{"compound": "SrAuSi3", "space_group": "I4mm", "system": "(100) surface, 4.4 Å film", "method": "r2SCAN", "density of electronic states g(E) within roughly 0.2 eV on either side of the Fermi level [states/eV per atom]": 0.477}
{"compound": "Cd", "space_group": "I4/mmm", "system": "(001) surface, 10.1 Å film", "method": "LDA", "remark": "doubtful", "density of electronic states g(E) within roughly 0.2 eV on either side of the Fermi level [states/eV per atom]": 0.482}